DFT results

r²SCAN-D4//ωB97X-D3(BJ) predicts that the gas-phase dissociative electron attachment e⁻ + FeO(OH) → FeO⁻ + OH (remark: not checked against measurements; a ground state's spin is unsure) has a thermochemical threshold E_th(0 K) of 2.41 eV.

r²SCAN+rVV10 gives acetic acid adsorbed on amorphous Si3N4 with 4.3 NH2 and 4.3 NH per nm² (1.16 nm² cell) (remark: one patch of a glass that a learned potential made; the slab has a lower form) a change in the cell's dipole moment on adsorption (positive if its positive end points outward) of -0.24 e Å, a ΔZPE for adsorption of 0.05 eV and an adsorption entropy ΔS_ads at 250 °C and 1 bar, harmonic approximation of -190 J/(mol K).

r²SCAN+rVV10 predicts that a free-standing (100) film of 3 cation layers cut from body-centred tetragonal (P42/mnm) AlN (indexed on a 5.3 × 5.3 × 3.1 Å cell, bare) (remark: not checked against measurements; the k-mesh can miss a band edge) has a mean electron affinity χ of the two faces, referenced to the bulk conduction band minimum of 1.60 eV.

scalar-relativistic r²SCAN predicts that a neutral Mn atom interacting with a neutral As atom in vacuum (lowest electronic state found) has a HOMO energy at 2 Å of -4.36 eV and a HOMO energy at 2.2 Å of -4.30 eV.

ωB97M-V/SMD//B3LYP-D4 with 12 explicit outer waters and a learned potential's vibrations gives the aqueous conversion of [MoO3(H3SiO4)2(H2O)]²⁻ (octahedral, singlet, ligand bound by 2 O, protonated at O ×6) to [MoO3(H3SiO4)2]²⁻ (trigonal bipyramidal, singlet, ligand bound by 2 O, protonated at O ×6) (balanced by liquid water; ligand, in any protonation state: silicate) (remark: not checked against measurements; unsure by about 10 kJ/mol) a standard Gibbs free energy change at 25 °C of 29.0 kJ/mol.

r²SCAN+rVV10//rev-vdW-DF2 gives CH2CHCCH adsorbed on Mo(110) (remark: the same calculation in rev-vdW-DF2 missed its lab check) an adsorption energy ΔE_ads (exothermic negative) of -5.35 eV and a ΔE_f [CH4(g)/H2(g) reference] of 2.28 eV.

rev-vdW-DF2 predicts that the band of the Ge-Cl stretch of Cl bonded to Ge (one mode per cell) at the reacting site before the step H* + Cl* → HCl(g) (at neighbouring atoms of two dimers in one row (Si-H and Ge-Cl)) on otherwise clean Si(001)-(2×1) surface (2.4 nm² cell) has a harm. freq. of 351 cm-1.

RPBE//rev-vdW-DF2 predicts that the reaction NH3* → NH2* + H* on Al/Sc-terminated Al3Sc(111) (remark: not checked against measurements) has a reaction energy with each species adsorbed separately of -0.22 eV.

CCSD(T)//ωB97X-D3(BJ) predicts that the abstraction reaction AlCl3 + SiH3 → AlCl2 + SiH3Cl in the gas phase has a ΔH of reaction at 298 K of 32.1 kJ/mol.

HSE06 + Boltzmann transport with a constant relaxation time gives Y2CdGe2 in P4/mbm (r2SCAN structure) (remark: the same calculation in r2SCAN missed its lab check on Hall coefficients for a constant mean free path; a component's sign depends on the scattering that is assumed) an initial slope dρ_H/dB of the ordinary Hall resistivity for B ∥ a at 295 K (negative if electron-like) of 1.46 ×10⁻¹⁰ m³/C, an initial slope dρ_H/dB of the ordinary Hall resistivity at 295 K for B ∥ c (negative if electron-like) of 27.4 ×10⁻¹⁰ m³/C and a 295 K ordinary Hall coeff. (low field, avg. over directions, − for electrons, + for holes) of 10.1 ×10⁻¹⁰ m³/C.

r²SCAN+rVV10 gives Ni(MeCp)2 adsorbed on hydroxylated α-Al2O3(0001), with 15.3 bridging OH per nm² (coverage 0.73 per nm², intact) a net charge of the adsorbed species by Bader partitioning of 0.00 e, an E_vac(after adsorption) − E_vac(before adsorption) of 0.07 eV and an absolute Hirshfeld spin moment of the adsorbate of 2.00 μ_B.

r²SCAN+rVV10 gives an individual ruthenium adatom on a two-monolayer pseudomorphic silver film on W(110) (remark: the adatom is partly embedded, or the surface buckles under it; probably depends on the cell's size; the added element's arrangement is assumed) an energy change on exchange with a surface atom of -0.945 eV.

r²SCAN gives an interstitial O2 molecule in amorphous In-Ga-Zn oxide (In:Ga:Zn = 1:1:2) (charge -2, as a peroxide ion, with O bonded to Ga at 1.98 Å, Zn at 2.31 Å, Zn at 2.37 Å, and O bonded to Ga at 1.97 Å, Zn at 1.98 Å) (remark: a learned potential made the glass) a bond length d(O-O) of 1.486 Å, an ω_max of the defect (harmonic, host fixed) of 871 cm-1 and a mean Bader atomic charge Q_B of the specified O atoms of -0.72 e.

B2GP-PLYP-D3(BJ)//ωB97X-D3(BJ) gives gaseous CuCl(PMe3) (name: chloro(trimethylphosphine)copper) (remark: not checked against measurements; the double hybrid and the other functionals disagree; an electronic state is unsure) an ionisation energy (vertical) of 9.51 eV.

RPBE//rev-vdW-DF2 predicts that adsorbed Ni(CO)2 on Si-terminated NiSi2(111) (remark: the same calculation in rev-vdW-DF2 missed its lab check) has a formation energy referenced to solid Ni and gas-phase CH4, H2O and H2 of 3.41 eV.

r²SCAN + a Boltzmann size-effect model predicts that gamma-TiAl in P4/mmm ((101) top surface, current in that plane and perpendicular to [010], single crystal with fully diffuse surfaces) (remark: not checked against measurements; its bulk resistivity comes from a calculation that missed its lab check) has a ρ_film (5 nm, 295 K) of 33.9 uOhm cm, a ρ_film (10 nm, 295 K) of 27.3 uOhm cm and a ρ_film (20 nm, 295 K) of 23.9 uOhm cm.

PBEsol predicts that anatase TiO2 with 1 Sc for Ti and 1 F for O in 8 formula units (lowest arrangement found, stress-free, space group Cmm2) (remark: not checked against measurements) has a lowest Γ-point optical phonon frequency (24-atom cell, no LO-TO splitting) of 64 cm-1 and a frequency of the hardest optical Γ mode in the 24-atom cell with no LO-TO correction of 827 cm-1.

r²SCAN gives an O atom (bonded to 2 In and 1 Zn; 3.28 Å from the defect) at interstitial H (charge -1; as a hydroxyl; nearest metals Zn at 2.4 Å, Zn at 2.6 Å, Zn at 2.7 Å, Zn at 2.7 Å and Zn at 2.9 Å) in amorphous In-Zn oxide (In:Zn = 1:1) (remark: such values missed their lab check; a learned potential made the glass; it may ionize in a larger cell; metals trap two of the electrons, and in HSE06 such forms are almost never as stable as charge +1; includes a lasting rearrangement of the glass) a ¹⁷O QCC (C_Q) of 4.04 MHz and an EFG asymmetry parameter η of 0.57.

r²SCAN+rVV10 gives 4L-WS2 in the AbA-BcB-CbC-BcB configuration (sites lettered from the bottom, anions in capitals) (remark: not checked against measurements) a CBM weight on layer 1 from the bottom of 15 %, a CBM weight on layer 2 from the bottom of 32 %, a CBM weight on layer 3 from the bottom of 37 % and a CBM weight on layer 4 from the bottom of 15 %.

r²SCAN gives Mo-for-Zr substitution in amorphous Ru50Zr50 (mean over sites) (remark: a learned potential made the glass) a QTAIM charge of Mo of 0.40 e, a QTAIM atomic volume of Mo of 16.9 Å^3, an atomic magnetic moment of Mo of 0.0 μ_B and a nearest-neighbor distance of Mo of 2.37 Å.

r²SCAN gives La,Si-codoped polar orthorhombic (Pca2_1) ZrO2 with La on 6.25% and Si on 3.12% of the cation sites and compensating vacancies on 1.56% of the O sites (stress-free, one quasi-random Zr29La2SiO63 cell) (remark: not checked against measurements; the polar phase is strongly distorted; uncertain, as one strain is very soft) a K_VRH of 109 GPa and a polycrystalline shear modulus in the Hill approximation of 41 GPa.

r²SCAN ΔSCF on r²SCAN+rVV10 geometries gives a surface Al atom (bonded to 6 Ni and 3 Al, and to O of the adsorbate; 0.1 Å above the adsorbate-free surface's top heavy atom) beside reacted W(CO)6 (split into C5O5W (on Al and Ni) and CO (on Ni)) on bare, unpassivated (110) NiAl (coverage 1.08 per nm²) (remark: its lab check passed, but had no case like this; other products may be lower) an Al 2p3/2 core-level shift with respect to the substrate line of 0.52 eV, an Al 2p3/2 CLS in the initial-state approximation, relative to the substrate peak of 0.58 eV and a screening component of the substrate-referenced aluminum 2p3/2 binding-energy shift of -0.06 eV.

r²SCAN + Boltzmann transport with a constant mean free path predicts that Y4PtGa12 in Im-3m (r2SCAN structure) (remark: not checked against measurements) has an orbital contribution to the transverse MR ratio (3-axis avg., B·λ = 100 T·nm) of 8.5 %, an orbital contribution to the transverse MR ratio (3-axis avg., B·λ = 1000 T·nm) of 210 %, an orbital LMR at B × MFP = 100 T nm (mean of three axes) of 5.4 % and an orbital LMR at B × MFP = 1000 T nm (mean of three axes) of 36 %.

harmonic transition-state theory on optB88-vdW//rev-vdW-DF2 gives *CH3CH2CH2CH3 → *CH3CH2CH2CH2 + *H over Ir(211) (remark: the same calculation in rev-vdW-DF2 missed its lab check on barriers) a log10 k_fwd (s⁻¹) at 200 °C of 8.5, a log10 k_fwd (s⁻¹) at 300 °C of 9.1, a log10 k_fwd (s⁻¹) at 400 °C of 9.6, a base-10 logarithm of the per-site reverse rate constant in s⁻¹ at 300 °C and unit coverages of 4.8 and a log10 of the reactive uptake coefficient per gas-surface collision at T = 300 °C of -0.2.

HISS predicts that a C dangling bond (backed by three Si) near the interface of SiO2 on the polar faces of 4H-SiC (0.8 Å into the 4H-SiC from interface 2, the C face, (000-1), of 4H-SiC against SiO2, total charge 0, reaction: C• + HF → C-F + H) (remark: one path at one site in one model; not checked against measurements) has an energy barrier from the initial state to the transition state of 3.12 eV, an activation energy of the reverse reaction of 1.09 eV and an energy change of the reaction (products minus reactants) of 2.03 eV.

r²SCAN+rVV10 predicts that a lone Re atom on free-standing graphene with a triangular tetravacancy (central C and its three neighbours missing) singly H-terminated at its 6 rim sites (where it lands, in a periodic sheet of 74 atoms) has a work function of the atom-bearing side of 4.14 eV.

LDA predicts that the perovskite modification of TbScO3 (stress-free, space group Pnma, pseudocubic axes a ≤ b ≤ c, single domain at 0 K and fixed strain) (remark: not checked against measurements) has a large-signal permittivity along a over ±1 MV/cm of 27.0, an electric-field-induced polarisation in the a direction at 1 MV/cm of 2.31 μC cm⁻² and a volumetric energy density on charging to 1 MV cm⁻¹ along a of 1.15 J/cm³.

optB88-vdW//r²SCAN+rVV10 gives the reaction Mo(PhEt)2 → C16H19Mo* + H* (by C-H scission, on the surface's metal atoms; Mo(PhEt)2 = bis(ethylbenzene)molybdenum) at a full inhibitor layer of trimethoxy(propyl)silane (bound by Si(nPr)(OMe)3 → SiC5H13O2* + CH3O*; 1.7 per nm²) on pristine (100) surface of TiN (1.78 nm² cell) (remark: not checked against measurements) an energy change of reaction from isolated reactants to adsorbed products of 0.46 eV.

rev-vdW-DF2 gives CH3CCH/RhAl(110) with mixed Al/Rh termination a change in zero-point energy upon adsorption of 0.06 eV, a net charge of the adsorbed species by Bader analysis of -1.07 e, an adsorption-induced work function shift Δφ for a surface area of 1.01 nm² per adsorbate of -0.52 eV and a top harmonic vibrational frequency of the adsorbed species of 3005 cm-1.

HSE06 on r²SCAN+rVV10 geometries predicts that Ti:Hf0.5Zr0.5O2 in the antipolar Pbca phase, 6.25 cation% Ti (clamped to the polar phase's (111) plane at -3% biaxial strain, in its own lowest orientation, one quasi-random Hf15Zr15Ti2O64 cell) (remark: not checked against measurements) has a calculated band gap (counting any defect levels) of 4.81 eV.

rev-vdW-DF2//r²SCAN+rVV10 predicts that the reaction HCl(g) → Cl(surface) + 1/2 H2(g) on initially unpassivated aluminum (110) surface with chlorine adsorbed to an areal density of 1.1 atoms/nm² (0.90 nm² cell) (remark: r2SCAN+rVV10 missed its lab check) has a mean energy change of the reaction on going from zero to this coverage of -1.51 eV.

HSE06 predicts that a Ti_Hf center in HfO2 (hafnia) in Pca21 (in its lowest form at each charge) (remark: the supercell may bias an open shell's anisotropy; not checked against measurements) has a formation energy change ΔE_form at the VBM for defect charge -2 and a -1.5% hydrostatic change in cell volume of 88 meV, a formation energy change ΔE_form at the VBM for defect charge -2 and a +1.5% hydrostatic change in cell volume of -80 meV, a ΔE_form (-2% biaxial strain, (001) plane, q = -2, E_F at VBM) of 39 meV, a ΔE_form (+2% biaxial strain, (001) plane, q = -2, E_F at VBM) of -103 meV, a strain-induced shift in formation energy for charge state q = -2 with E_F at the valence band maximum, uniaxial stress along [100], ε = -1% of -32 meV and a strain-induced shift in formation energy for charge state q = -2 with E_F at the valence band maximum, uniaxial stress along [100], ε = +1% of 28 meV.